DFT results

According to r²SCAN+rVV10, LaAl5 (space group P6/mmm) has a density of 3.82 g/cm³, an energy above competing phases of 38 meV/atom, a cohesive energy of 4.11 eV/atom and a states at Fermi level of 0.49 per eV per atom.

According to r²SCANh, mercury cadmium chromium oxide (Hg₁₂Cd₁₁CrO₂₄) (space group C2/m, No. 12) has a density of 8.81 g/cm³ and an energy above competing phases of 24 meV/atom.

According to DFT (r2SCAN), hexagonal Mn3Sn (space group P63/mmc) has a density of 7.13 g/cm³, an energy above competing phases of 17 meV/atom, a cohesive energy of 3.28 eV/atom and a states at Fermi level of 0.73 per eV per atom.

According to DFT (r2SCAN), Sr6P3N (space group R-3) has a density of 3.32 g/cm³, an energy above competing phases of 39 meV/atom and a cohesive energy of 3.69 eV/atom.

According to DFT (r2SCAN), zinc-blende GaSb (space group F-43m) has a density of 5.52 g/cm³, an energy above competing phases of -235 meV/atom and a cohesive energy of 2.93 eV/atom. Experiment gives it a density of 5.62 g/cm³ (298 K) and a cohesive energy of 587 kJ/mol (heats of formation).

At the r²SCAN+rVV10 level, zirconium zinc nitride (Zr₃ZnN) (space group Cmcm, No. 63) shows a density of 6.91 g/cm³, a cohesive energy of 5.93 eV/atom and a states at Fermi level of 0.668 per eV per atom.

According to r²SCAN+rVV10, famatinite-type Cu₃SbSe₄ has a density of 5.84 g/cm³, an energy above competing phases of 1 meV/atom, a cohesive energy of 3.46 eV/atom and a states at Fermi level of 0.25 per eV per atom. Measurements on it find a density of 6 g/cm³ (298 K, pycnometric).

According to DFT (r2SCAN), BiMnO3 (space group Pnma) has a density of 8.73 g/cm³, an energy above competing phases of 47 meV/atom, a cohesive energy of 4.47 eV/atom and a states at Fermi level of 0.14 per eV per atom. Measurements on BiMnO3 (perovskite) find a density of 8.43 g/cm³ (from unit-cell volume).

At the r²SCAN+rVV10 level, potassium hafnium telluride (K₄HfTe₄) (space group P4₂/nmc, No. 137) shows a density of 3.80 g/cm³, an energy above competing phases of -14 meV/atom and a cohesive energy of 3.47 eV/atom.

According to r²SCAN+U, silver copper cobalt oxide (Ag₂CuCoO₄) (space group P2/m, No. 10) has a density of 7.40 g/cm³ and an energy above competing phases of 1 meV/atom.

According to DFT (r2SCAN), MgPt2Ga2 (space group Pmmn) has a density of 11.00 g/cm³, an energy above competing phases of 24 meV/atom, a cohesive energy of 4.48 eV/atom and a states at Fermi level of 0.32 per eV per atom.

According to r²SCAN+U, erbium manganese oxide (ErMn₂O₅) (space group Pbam, No. 55) has a density of 6.90 g/cm³ and an energy above competing phases of -38 meV/atom. In experiments on ErMn2O5 (Pbam), the density is 6.81 g/cm³ (X-ray).